DFT results

crystal & space group & system & functional & result \\
\hline
Al2SeS & - & sheet, +2% biaxial strain in its plane & revPBE & minimum optical phonon frequency ω$_{min}$ at the Γ point (imaginary modes negative) 73.60 1/cm \\
KNbO3 & Pm-3m & - & DFT (LDA) & minimum optical phonon frequency ω$_{min}$ at the Γ point (imaginary modes negative) -110.5 1/cm \\
cubic Ba$_{2}$AgSb & Fm-3m, no. 225 & (110) in-plane biaxial strain of +0.5% & PBE+D3(BJ) & minimum optical phonon frequency ω$_{min}$ at the Γ point (imaginary modes negative) 59.09 1/cm \\
orthorhombic ordered W$_{0.5}$Mo$_{0.5}$N & Pmc2$_{1}$, no. 26 & - & SevenNet-l3i5 (machine-learned potential) & minimum optical phonon frequency ω$_{min}$ at the Γ point (imaginary modes negative) 72.27 1/cm \\
Cs2PdBr6 & Fm-3m & on the lattice of Cs2PdI6 & DFT-PBEsol & minimum optical phonon frequency ω$_{min}$ at the Γ point (imaginary modes negative) 22.61 1/cm \\
tetragonal Pb$_{2}$TiNbO$_{6}$ & P4/mmm, no. 123 & - & MACE-MPA-0 (machine-learned potential) & minimum optical phonon frequency ω$_{min}$ at the Γ point (imaginary modes negative) -71.97 1/cm \\
AuSc₃N & #221 & - & PET-OMat-S (machine-learned potential) & minimum optical phonon frequency ω$_{min}$ at the Γ point (imaginary modes negative) 84.65 1/cm \\
indium nitride & - & - & PBE+D3 & minimum optical phonon frequency ω$_{min}$ at the Γ point (imaginary modes negative) 82.87 1/cm \\
tetragonal ordered Hf$_{0.5}$Zr$_{0.5}$O$_{2}$ & P-4m2, no. 115 & (001) in-plane biaxial strain of -3% & DFT-PBEsol & minimum optical phonon frequency ω$_{min}$ at the Γ point (imaginary modes negative) 132.1 1/cm; relative permittivity ε$_{r}$ (electronic contribution, averaged over directions) 5.360 \\
Mg2N2O7 & C2/m & - & MACE-MPA-0+D3(BJ) (machine-learned potential) & minimum optical phonon frequency ω$_{min}$ at the Γ point (imaginary modes negative) -600.7 1/cm \\
orthorhombic Be$_{3}$PBi & Pmm2, no. 25 & - & PET-OMat-S (machine-learned potential) & minimum optical phonon frequency ω$_{min}$ at the Γ point (imaginary modes negative) -53.84 1/cm \\
Ruddlesden–Popper Li$_{2}$SrTa$_{2}$O$_{7}$ & I4/mmm, no. 139 & - & DFT-PBE & minimum optical phonon frequency ω$_{min}$ at the Γ point (imaginary modes negative) 67.08 1/cm \\
orthorhombic SnWO$_{5}$ & Amm2, no. 38 & - & SevenNet-0 (machine-learned potential) & minimum optical phonon frequency ω$_{min}$ at the Γ point (imaginary modes negative) -59.58 1/cm \\
cubic AgPd$_{2}$Sn & F-43m, no. 216 & - & MACE-MPA-0 (machine-learned potential) & minimum optical phonon frequency ω$_{min}$ at the Γ point (imaginary modes negative) 108.1 1/cm \\
Zn2SnGeN4 & Pc & - & PET-OMat-S+D3(BJ) (machine-learned potential) & minimum optical phonon frequency ω$_{min}$ at the Γ point (imaginary modes negative) 103.7 1/cm \\
VTe2 & - & sheet & DFT-PBEsol & minimum optical phonon frequency ω$_{min}$ at the Γ point (imaginary modes negative) 88.36 1/cm \\